Ta3LaO9 (Pnma), Zr-on-La substitution
functional: HSE06
remark: further charges may be stable
transition level above valence band (+1/0): 4.27 eV
transition level below conduction band (+1/0): 0.02 eV

CdRb2CsH5 (I4/mcm), vacant Cd site
functional: HSE06
transition level above valence band (+2/0): 1.70 eV
transition level below conduction band (+2/0): 2.09 eV
transition level above valence band (0/-2): 3.05 eV
transition level below conduction band (0/-2): 0.74 eV

Ca4P6O19 (P-1), La-on-Ca substitution, Wyckoff position 2i (0.19, 0.01, 0.63)
functional: r²SCAN with HSE06 band edges
transition level above valence band (-2/-3): 5.18 eV
transition level below conduction band (-2/-3): 2.26 eV

β-MgSO4, C-on-O substitution, Wyckoff position 8d at (0.12, 0.07, 0.34)
functional: DD-RSH-CAM
transition level above valence band (-1/-2): 7.00 eV
transition level below conduction band (-1/-2): 3.84 eV

alpha-Al2O3 (R-3c), interstitial Zn
functional: HSE06
transition level above valence band (+2/0): 6.58 eV
transition level below conduction band (+2/0): 1.51 eV
transition level above valence band (0/-2): 7.55 eV
transition level below conduction band (0/-2): 0.54 eV

CuGaTeS (Cc), Mg on Cu's site
functional: HSE06
transition level above valence band (+1/0): 1.61 eV
transition level below conduction band (+1/0): 0.01 eV

double perovskite InBa2SbO6, W-on-Sb substitution
functional: r²SCAN with HSE06 band edges
transition level above valence band (+1/0): 2.61 eV
transition level below conduction band (+1/0): 0.01 eV

Ba6Te3SeS2 (C2/m), S vacancy
functional: HSE06
remark: further charges may be stable
transition level above valence band (+2/+1): 1.19 eV
transition level below conduction band (+2/+1): 1.16 eV
transition level above valence band (+1/0): 2.24 eV
transition level below conduction band (+1/0): 0.11 eV

alpha-quartz SiO2 (P3221), B-on-Si substitution adjacent to a Mg-on-Si substitution
functional: HSE06
remark: B_Si–Mg_Si(-3) may not be converged
transition level above valence band (-2/-3): 5.20 eV
transition level below conduction band (-2/-3): 2.58 eV

Al7GaN8 (Cm), C-on-N substitution, crystallographic site 2a located at 0.81, 0, 1
functional: r²SCAN with HSE06 band edges
transition level above valence band (0/-1): 1.79 eV
transition level below conduction band (0/-1): 3.44 eV

Mg2Ti3O8 (P63mc), Mg vacancy, site 2b at 1/3 2/3 0
functional: r²SCAN with HSE06 band edges
transition level above valence band (+4/+3): 0.87 eV
transition level below conduction band (+4/+3): 3.52 eV
transition level above valence band (+3/+2): 1.31 eV
transition level below conduction band (+3/+2): 3.08 eV
transition level above valence band (+2/-2): 1.47 eV
transition level below conduction band (+2/-2): 2.92 eV

CaBi6V4O20 (P-1), Si on V's site, site 2i at 0.34 0.38 0.25
functional: r²SCAN with HSE06 band edges
remark: further charges may be stable
transition level above valence band (0/-1): 0.56 eV
transition level below conduction band (0/-1): 3.42 eV

monoclinic ZrO2 (P21/c), Sc-on-Zr substitution adjacent to a Si-on-Zr substitution
functional: PBE0
remark: some electrons of Sc_Zr–Si_Zr(-2) may be the host's own; some electrons of Sc_Zr–Si_Zr(-3) may be the host's own
transition level above valence band (-2/-3): 5.50 eV

InGaO3 (R-3), interstitial O
functional: HSE06
transition level above valence band (+3/+2): 0.10 eV
transition level below conduction band (+3/+2): 3.32 eV
transition level above valence band (+2/+1): 1.01 eV
transition level below conduction band (+2/+1): 2.41 eV
transition level above valence band (+1/0): 1.02 eV
transition level below conduction band (+1/0): 2.39 eV

HfBaN2 (P4/nmm), N self-interstitial
functional: HSE06
remark: further charges may be stable
transition level above valence band (+1/0): 1.13 eV
transition level below conduction band (+1/0): 1.16 eV
transition level above valence band (0/-1): 1.35 eV
transition level below conduction band (0/-1): 0.94 eV

PtSi3P2 (P1), C-on-P substitution, crystallographic site 1a located at 0.94, 0.56, 0.6
functional: r²SCAN with HSE06 band edges
transition level above valence band (0/-1): 0.01 eV
transition level below conduction band (0/-1): 1.00 eV

SnHfSi2O7 (C2), H in an interstitial position
functional: r²SCAN with HSE06 band edges
transition level above valence band (+1/-1): 1.99 eV
transition level below conduction band (+1/-1): 2.18 eV

Al4P6S18 (C2), vacant P site, on the 4c site with fractional coordinates (0.19, 0.19, 0.17)
functional: r²SCAN+rVV10 with HSE06 band edges
remark: further charges may be stable
transition level above valence band (+1/0): 1.70 eV
transition level below conduction band (+1/0): 1.51 eV
transition level above valence band (0/-1): 1.76 eV
transition level below conduction band (0/-1): 1.45 eV

wolframite-type ScTaO4 (P2/c), Pr on Sc's site
functional: HSE06
remark: 4f levels left out
transition level above valence band (+4/0): 0.74 eV
transition level below conduction band (+4/0): 5.08 eV

Be2Sn2As3P (C2), Al on Sn's site
functional: HSE06
transition level above valence band (0/-1): 0.03 eV
transition level below conduction band (0/-1): 1.33 eV

zinc blende SiGe, O in an interstitial position adjacent to O in an interstitial position, atomically ordered alloy
functional: HSE06
remark: O_i–O_i(+2) can rearrange into a lower defect; the host may rearrange around O_i–O_i(+2); at or just beyond a band edge in HSE06
transition level above valence band (+2/0): -0.10 eV
transition level below conduction band (+2/0): 1.19 eV

icosahedral boron arsenide (B6As), Te-on-As substitution
functional: r²SCAN with HSE06 band edges
remark: further charges may be stable
transition level above valence band (+1/0): 2.79 eV
transition level below conduction band (+1/0): 0.61 eV

rock salt MgSe, F-on-Se substitution
functional: HSE06
transition level above valence band (+1/0): 2.64 eV
transition level below conduction band (+1/0): 0.01 eV

Al4Sc2Sr6O15 (C2), vacant Al site, on the 4c site with fractional coordinates (0.19, 0.04, 0.76)
functional: HSE06
remark: further charges may be stable
transition level above valence band (+3/+1): 1.16 eV
transition level below conduction band (+3/+1): 4.62 eV
transition level above valence band (+1/-1): 1.88 eV
transition level below conduction band (+1/-1): 3.89 eV
transition level above valence band (-1/-3): 2.00 eV
transition level below conduction band (-1/-3): 3.77 eV